Task: estimate the PBE result for ordered Sn₀.₅Ge₀.₂₅Si₀.₂₅S₂ (space group Pmmm, No. 47).
Answer: mean density of states in a window of roughly ±0.4 eV centred on E_F 0.166 states/eV per atom